- černýite (Cu2CdSnS4), silver atom occupying a copper lattice site (Ag_Cu), site fraction 1/8: evGW@r2SCAN computed gap between filled and empty levels 0.269 eV
- CdTiO3 (space group Pmc21), neutral Ti vacancy, 40-atom cell: HSE computed gap between filled and empty levels 0.321 eV, net spin moment of the cell 4 μB, largest spin moment on one atom 0.745 μB
- MgCd2STe2 (space group No. 156), indium atom occupying a cadmium lattice site (In_Cd) (next to 3 S and 1 Te), site fraction 1/8: HSE computed gap between filled and empty levels 0.000 eV
- Ba5Bi3O (space group Fmmm), neutral Bi vacancy (site 3 of 3), 36-atom cell: HSE (remark: doubtful: a missing or small moment may come from starting with too little spin, or none) computed gap between filled and empty levels 0.000 eV
- Cd4Zn2SeTe5 (space group No. 1), gallium atom occupying a cadmium lattice site (Ga_Cd) (site 3 of 4), site fraction 1/8: DFT-LDA (remark: doubtful: the moment doesn't fit the electron count, so bands are partly filled on this k-mesh) computed gap between filled and empty levels 0.000 eV
- CdPo (space group No. 216): WC computed gap between filled and empty levels 0.000 eV
- YCu4In (space group F-43m), Al substituting for In, 1 in 4: HSE computed gap between filled and empty levels 0.000 eV
- CdZn4Se2Te3 (space group Cm), Bi substituting for Te (next to 3 Cd and 1 Zn), 1 in 9: SOGGA (remark: doubtful: the moment doesn't fit the electron count, so bands are partly filled on this k-mesh) computed gap between filled and empty levels 0.000 eV
- BiTeO3I (space group P21/c), neutral Te-on-I antisite, 24-atom cell: DD-r2SCANH computed gap between filled and empty levels 1.984 eV, net spin moment of the cell 1 μB, largest spin moment on one atom 0.614 μB
- Sb2AsS2 (space group No. 12), platinum atom occupying an antimony lattice site (Pt_Sb) (3-fold site), site fraction 1/12: DFT-LDA computed gap between filled and empty levels 0.000 eV
- RuGaF6 (space group No. 148), neutral missing fluorine atom (V_F), 32 atoms per supercell: LDA+U computed gap between filled and empty levels 0.000 eV
- ordered In0.375Ga0.5Al0.125As (space group No. 8): PBEsol+D3(BJ) computed gap between filled and empty levels 0.116 eV
- Rb2Cd5As4 (space group Cmcm): OFR2 computed gap between filled and empty levels 0.000 eV
- TaAs (space group No. 109), cadmium atom occupying a tantalum lattice site (Cd_Ta), 25% Cd doping: HSE computed gap between filled and empty levels 0.000 eV
- ordered Ge0.7Si0.3 (space group No. 119), antimony atom occupying a germanium lattice site (Sb_Ge) (site 3 of 4), site fraction 1/21: HSE computed gap between filled and empty levels 0.000 eV
- In2HfSe3 (space group No. 11), zinc atom occupying an indium lattice site (Zn_In) (6-fold site), site fraction 1/8: rev-vdW-DF2 computed gap between filled and empty levels 0.000 eV
- Cu2ZnSnS4 (space group Pmn21), Nb substituting for Sn, 1 in 4: HSE computed gap between filled and empty levels 1.058 eV, net spin moment of the cell 1 μB, largest spin moment on one atom 0.675 μB
- In6GaP4As3 (space group No. 1), neutral gallium antisite on the phosphorus site (Ga_P) (site 1 of 4), 28 atoms per supercell: HSE (remark: doubtful: the moment doesn't fit the electron count, so bands are partly filled on this k-mesh) computed gap between filled and empty levels 0.000 eV, net spin moment of the cell 1 μB, largest spin moment on one atom 0.131 μB
- ordered W0.5Mo0.5Se0.5Te1.5 (space group No. 25), neutral tellurium antisite on the tungsten site (Te_W) (next to 6 Te), 24 atoms per supercell: HSE computed gap between filled and empty levels 0.000 eV
- La2Ti2SiO9 (space group No. 12), indium atom occupying a titanium lattice site (In_Ti) (site 1 of 2), site fraction 1/4: HSE computed gap between filled and empty levels 0.555 eV, largest spin moment on one atom 0.344 μB
- Rb4CdZnSn2 (space group C2/m), In substituting for Cd, 25% In: DFT-LDA computed gap between filled and empty levels 0.000 eV
- Sr2ScO3F (space group P4/nmm), neutral Sr vacancy (22-fold site), 28-atom cell: DD-RSH-CAM computed gap between filled and empty levels 3.629 eV, net spin moment of the cell 2 μB, largest spin moment on one atom 0.885 μB
- ordered Mg0.25Cd0.25Zn0.5O (space group No. 82), neutral missing zinc atom (V_Zn) (site 1 of 2), 32 atoms per supercell: r²SCAN computed gap between filled and empty levels 0.330 eV
- Mo2S3Se (space group R3m), neutral Mo vacancy (site 2 of 4), 36-atom cell: r2SCAN+rVV10 computed gap between filled and empty levels 0.000 eV